First-principles data

r²SCAN+rVV10 on rescaled rev-vdW-DF2 geometries run on Ga_Co defect 2.1 Å beneath the Al/Co-terminated (110) surface of CoAl (remark: the same calculation in rev-vdW-DF2 missed its lab check on pure metals; the slab may have a lower magnetic state; run without spin, though it may be magnetic; metastable, as a structure with a displaced host atom lies lower) finished: incorporation energy of Ga in place of Co (Ga supplied by gaseous GaH3 minus 3/2 H2, removed atom added to the ferromagnetic Co crystal) = -0.35 eV, impurity segregation energy, E(this site) − E(same site type 4.1 Å deep) = -0.88 eV
RPBE on r²SCAN geometries run on amorphous W4N with one W atom replaced by Ta, mean over sites (remark: not checked against measurements; a learned potential made the glass) finished: substitution energy with bulk Ta and bulk W as reference states = -0.41 eV
BEEF-vdW on rescaled rev-vdW-DF2 geometries run on Mo in place of one Co atom 4.0 Å below the ferromagnetic Co(0001) surface (remark: the same calculation in rev-vdW-DF2 missed its lab check on pure metals) finished: substitution energy of Mo for Co relative to solid Mo and ferromagnetic bulk Co = 0.79 eV
r²SCAN+rVV10 on rescaled rev-vdW-DF2 geometries run on Ru in place of one Ti atom 1.0 Å below the Si-terminated C54-TiSi2(111) surface, axes a < b < c (remark: the same calculation in rev-vdW-DF2 missed its lab check on pure metals; the clean surface is partly reconstructed) finished: Ru_Ti defect formation energy with chemical potentials from solid Ru and solid Ti = -0.12 eV, impurity segregation energy, E(this site) − E(same site type 4.7 Å deep) = -0.83 eV
RPBE on rescaled rev-vdW-DF2 geometries run on substitutional Ti at a site 3.1 Å below the W(100) surface (remark: the same calculation in rev-vdW-DF2 missed its lab check on pure metals) finished: Ti_W defect formation energy with chemical potentials from solid Ti and solid W = -0.70 eV, impurity segregation energy, E(this site) − E(same site type 4.6 Å deep) = -0.28 eV
r²SCAN+rVV10 on rescaled rev-vdW-DF2 geometries run on Mo_Si defect 0.3 Å beneath the Ni/Si-terminated (111) surface of NiSi, axes b < a < c, Mo relaxes off the site (remark: the same calculation in rev-vdW-DF2 missed its lab check on pure metals) finished: Mo_Si defect formation energy with chemical potentials from solid Mo and solid Si = 2.13 eV, impurity segregation energy, E(this site) − E(same site type 4.9 Å deep) = -0.66 eV
BEEF-vdW on rescaled rev-vdW-DF2 geometries run on Ru in place of one Ni atom 0.2 Å below the Al/Ni-terminated NiAl(110) surface (remark: the same calculation in rev-vdW-DF2 missed its lab check on pure metals) finished: substitution energy of Ru for Ni relative to solid Ru and ferromagnetic bulk Ni = 0.12 eV, impurity segregation energy, E(this site) − E(same site type 4.2 Å deep) = 0.17 eV
BEEF-vdW on rescaled rev-vdW-DF2 geometries run on Mg in place of one Si atom in the top plane of the Si-terminated MnP-type RhSi(011) surface, axes b < a < c (remark: the same calculation in rev-vdW-DF2 missed its lab check on pure metals) finished: Mg_Si defect formation energy with chemical potentials from solid Mg and solid Si = 0.33 eV, impurity segregation energy, E(this site) − E(same site type 4.2 Å deep) = -1.09 eV
BEEF-vdW on rescaled rev-vdW-DF2 geometries run on stepped Ru(10-15) slab with one Hf-for-Ru substitution in its topmost atomic plane (remark: the same calculation in rev-vdW-DF2 missed its lab check on pure metals) finished: Hf_Ru defect formation energy with chemical potentials from solid Hf and solid Ru = -1.65 eV, impurity segregation energy, E(this site) − E(same site type 3.9 Å deep) = -0.70 eV
rev-vdW-DF2 run on stepped Mo(321) slab with one Cl-for-Mo substitution in its topmost atomic plane, Cl relaxes off the site (remark: this method missed its lab check on pure metals) finished: substitutional formation energy E_f (μ_Cl from gaseous HCl minus 1/2 H2, μ_Mo from bulk solid Mo) = -1.96 eV, impurity segregation energy, E(this site) − E(same site type 4.0 Å deep) = -5.57 eV
r²SCAN+rVV10 on rescaled rev-vdW-DF2 geometries run on single substitutional Ga impurity in the surface plane of Cu(100) (remark: the same calculation in rev-vdW-DF2 missed its lab check on pure metals) finished: substitutional incorporation energy (Ga source: gaseous GaH3 minus 3/2 H2, Cu sink: crystalline Cu) = -2.37 eV, impurity segregation energy, E(this site) − E(same site type 5.4 Å deep) = -0.39 eV
RPBE on rescaled rev-vdW-DF2 geometries run on one Sb atom filling a single Co vacancy 0.9 Å beneath the Co/Si-terminated (100) facet of CoSi, Sb relaxes off the site (remark: the same calculation in rev-vdW-DF2 missed its lab check on pure metals; the clean slab may be magnetic) finished: incorporation energy of Sb in place of Co (Sb supplied by gaseous SbH3 minus 3/2 H2, removed atom added to the ferromagnetic Co crystal) = -0.75 eV
rev-vdW-DF2 run on H_Si in CoSi2(111) (Si termination, depth 4.5 Å), H sits at the side of the vacancy, whose formation is included (remark: this method missed its lab check on pure metals; the thin clean slab is slightly more stable with its upper planes slid) finished: substitution energy (H taken from gaseous ½ H2, Si returned to solid Si) = 2.09 eV, impurity segregation energy, E(this site) − E(same site type 6.1 Å deep) = -0.05 eV
RPBE on rescaled rev-vdW-DF2 geometries run on one B atom filling a single Si vacancy 0.4 Å beneath the Sc-terminated (010) facet of ScSi, axes c < a < b (remark: the same calculation in rev-vdW-DF2 missed its lab check on pure metals; run without spin, though it may be magnetic) finished: substitutional incorporation energy (B source: gaseous BH3 minus 3/2 H2, Si sink: crystalline Si) = 0.12 eV
BEEF-vdW on rescaled rev-vdW-DF2 geometries run on B in place of one Si atom 5.3 Å below the Si-terminated ZrSi2(021) surface, axes c < a < b (remark: the same calculation in rev-vdW-DF2 missed its lab check on pure metals) finished: substitutional incorporation energy (B source: gaseous BH3 minus 3/2 H2, Si sink: crystalline Si) = 0.96 eV
r²SCAN+rVV10 on rescaled rev-vdW-DF2 geometries run on Cu_Si in PtSi(011) (Si termination, depth 1.9 Å), axes b < a < c (remark: the same calculation in rev-vdW-DF2 missed its lab check on pure metals) finished: Cu_Si defect formation energy with chemical potentials from solid Cu and solid Si = 0.92 eV, impurity segregation energy, E(this site) − E(same site type 5.1 Å deep) = 0.43 eV
RPBE on rescaled rev-vdW-DF2 geometries run on one B atom filling a single Ta vacancy 0.8 Å beneath the Si-terminated (10-12) facet of TaSi2, B relaxes off the site (remark: the same calculation in rev-vdW-DF2 missed its lab check on pure metals; a host atom moved far off its site; metastable, as the impurity lies lower away from the site) finished: substitutional incorporation energy (B source: gaseous BH3 minus 3/2 H2, Ta sink: crystalline Ta) = 2.29 eV
r²SCAN+rVV10 on rescaled rev-vdW-DF2 geometries run on one O atom filling a single Ru vacancy 1.3 Å beneath the Al-terminated (100) facet of RuAl, O relaxes off the site (remark: the same calculation in rev-vdW-DF2 missed its lab check on pure metals) finished: substitutional formation energy E_f (μ_O from gaseous H2O minus H2, μ_Ru from bulk solid Ru) = -0.13 eV, impurity segregation energy, E(this site) − E(same site type 4.3 Å deep) = -2.46 eV
r²SCAN+rVV10 on rescaled rev-vdW-DF2 geometries run on one Rh atom filling a single Al vacancy 2.2 Å beneath the Al/Ir-terminated (110) facet of IrAl (remark: the same calculation in rev-vdW-DF2 missed its lab check on pure metals) finished: Rh_Al defect formation energy with chemical potentials from solid Rh and solid Al = 3.32 eV, impurity segregation energy, E(this site) − E(same site type 4.4 Å deep) = -0.42 eV
rev-vdW-DF2 run on In in place of one Sc atom 0.2 Å below the Al/Sc-terminated Al3Sc(111) surface, In relaxes off the site (remark: this method missed its lab check on pure metals) finished: substitutional incorporation energy (In source: gaseous InH3 minus 3/2 H2, Sc sink: crystalline Sc) = -0.66 eV, impurity segregation energy, E(this site) − E(same site type 4.9 Å deep) = -2.00 eV
BEEF-vdW on rescaled rev-vdW-DF2 geometries run on Ga in place of one Si atom 3.1 Å below the Ni-terminated δ-Ni2Si(100) surface, axes b < a < c (remark: the same calculation in rev-vdW-DF2 missed its lab check on pure metals; the clean slab may be magnetic) finished: substitutional incorporation energy (Ga source: gaseous GaH3 minus 3/2 H2, Si sink: crystalline Si) = -0.72 eV
BEEF-vdW on rescaled rev-vdW-DF2 geometries run on Ni in place of one Ta atom in the top plane of the Ta(110) surface (remark: the same calculation in rev-vdW-DF2 missed its lab check on pure metals) finished: substitutional incorporation energy of Ni from its ferromagnetic elemental solid, with the displaced Ta placed in solid Ta = -0.46 eV, impurity segregation energy, E(this site) − E(same site type 4.6 Å deep) = -0.50 eV
rev-vdW-DF2 run on substitutional Cl at a site 3.8 Å below the Ir(100) surface (remark: this method missed its lab check on pure metals; the real surface reconstructs, unlike this one) finished: substitutional formation energy E_f (μ_Cl from gaseous HCl minus 1/2 H2, μ_Ir from bulk solid Ir) = 4.86 eV
rev-vdW-DF2 run on one P atom filling a single Ir vacancy 0.6 Å beneath the Si-terminated (011) facet of IrSi, axes b < a < c, P relaxes off the site (remark: this method missed its lab check on pure metals) finished: substitutional incorporation energy (P source: gaseous PH3 minus 3/2 H2, Ir sink: crystalline Ir) = 0.48 eV